Simulation summary

* tetragonal TaPt$_{6}$Cu (space group P4/mmm): r²SCAN electronic DOS at the Fermi energy 0.79 per eV per atom
* hexagonal ScPdSb (space group P6$_{3}$mc): r²SCAN electronic DOS at the Fermi energy 0.12 per eV per atom
* Bi3Sb2Te2 (space group C2/m): r2SCAN+rVV10 electronic DOS at the Fermi energy 0.25 per eV per atom
* C15 YCo$_{2}$: r²SCAN electronic DOS at the Fermi energy 1.05 per eV per atom
* orthorhombic Co$_{3}$Si$_{4}$ (space group Pnma): r²SCAN electronic DOS at the Fermi energy 0.14 per eV per atom
* orthorhombic SrCu$_{5}$Ge$_{2}$ (space group Immm): r²SCAN electronic DOS at the Fermi energy 0.36 per eV per atom
* TiFeIrSn (space group F-43m): r²SCAN electronic DOS at the Fermi energy 0.33 per eV per atom
* tetragonal HfRh$_{5}$P (space group P4/mmm): r²SCAN electronic DOS at the Fermi energy 0.52 per eV per atom
* cubic Sc$_{6}$TiS$_{8}$ (space group Fm$\bar{3}$m): r²SCAN electronic DOS at the Fermi energy 0.41 per eV per atom
* trigonal Ca$_{3}$LaAl$_{8}$ (space group P3m1): r²SCAN electronic DOS at the Fermi energy 0.48 per eV per atom
* tetragonal YMg$_{4}$Pd$_{15}$ (space group P4/mmm): r²SCAN electronic DOS at the Fermi energy 0.86 per eV per atom
* Zr6PdN (space group P-1): r²SCAN electronic DOS at the Fermi energy 0.86 per eV per atom